- net deposition reaction Mo(CO)6 (g) + 2 SiH3N(CH3)2 (g) -> MoSi2 (s) + 2 CH3NCH2 (g) + 6 CO (g) + 4 H2 (g): rev-vdW-DF2 (remark: this method missed its lab check, putting depositions too far uphill) electronic reaction energy 6.24 eV, reaction free energy with each gas at 1 bar (200 °C) -0.21 eV, reaction free energy with each gas at 1 bar (300 °C) -1.38 eV, reaction free energy with each gas at 1 bar (400 °C) -2.56 eV
- the reaction SiH2Cl2* → SiHCl2* + H* on Ni/Si-terminated NiSi(111) precovered with 1.3 iPr-amd per nm², 1.54 nm² cell, iPr-amd: N,N'-diisopropylacetamidinate: RPBE//rev-vdW-DF2 (remark: the saddle is mainly another motion than the bond's breaking) reverse activation barrier from the separately adsorbed products 1.13 eV, energy of the transition state relative to the gas-phase reactant 0.83 eV